Calculated properties

Q: What does r2SCAN+SOC give for HfVFe₄ (F4̄3m)?
A: The Hf orbital moment for magnetization along the a axis is -0.023 Bohr magnetons, the V orbital moment for magnetization along the a axis is -0.076 Bohr magnetons and the Fe orbital moment for magnetization along the a axis is 0.048 Bohr magnetons.

Task: estimate the r2SCAN meta-GGA result for MgAu4Zn2Ga (R-3m).
Answer: Drude plasma frequency 8.15 eV, RMS Fermi velocity 13.1 ×10⁵ m/s, ρλ 10.1 ×10⁻¹⁶ Ω m², smallest principal plasma frequency 7.87 eV, plasma frequency along the direction where it is highest 8.29 eV and best-axis ρλ 9.63 ×10⁻¹⁶ Ω m²

Task: estimate the r2SCAN meta-GGA result for Y2TiPt9 (P4/mmm).
Answer: principal component of the electric field gradient at the yttrium site 0.66 ×10²¹ V/m², η_Q(Y) 0.00, principal component of the electric field gradient at the titanium site -1.10 ×10²¹ V/m², η_Q(Ti) 0.00, magnitude of the Ti quadrupole coupling constant 6.55 MHz and frequency of the uppermost Ti NQR line 1.40 MHz

Q: What does r2SCAN shifted to the HSE06 gap give for Aurivillius-phase SrBi₂Ta₂O₉ (Cmc2₁)?
A: The lowest photon energy with direct absorption coefficient α_dir ≥ 1 μm⁻¹ is 4.49 eV, the calculated absorption onset energy minus bandgap is 0.72 eV, the lowest photon energy with direct absorption coefficient α_dir ≥ 10 μm⁻¹ is 5.06 eV, the direct absorption coefficient at 589 nm is 0.00 per μm and the maximum theoretical PV efficiency for a 0.5-micrometer-thick absorber (direct absorption only) is 0.0 %.